Calculated properties

When an extra S atom in amorphous TaN (in one cell, at the most stable site, with nearby atoms Ta 2.49, Ta 2.56, Ta 2.56, Ta 2.57, Ta 2.58, N 2.84, N 2.86, Ta 3.13 Å away) is calculated with r2SCAN meta-GGA (remark: a most stable site has a host atom moved to another place, and a lower one may have been missed; a learned potential made the glass), the lowest of the three S vibrational frequencies with host atoms fixed is 234 cm-1, the second-highest of the three vibrational frequencies of S in the frozen host is 324 cm-1 and the vibration frequency of the stiffest of the three sulfur modes in a static host is 358 cm-1.

We ran r2SCAN meta-GGA on an additional S atom in a-Ta₃₆Si₁₄N₅₀ (in one cell, at the most stable site, with nearby atoms Ta 2.43, Ta 2.48, Ta 2.50, Ta 2.64 Å away) (remark: a most stable site has a host atom moved to another place, and a lower one may have been missed; a learned potential made the glass) and found that its lowest of the three S vibrational frequencies with host atoms fixed is 265 cm-1, its second-highest of the three vibrational frequencies of S in the frozen host is 329 cm-1 and its vibration frequency of the stiffest of the three sulfur modes in a static host is 377 cm-1.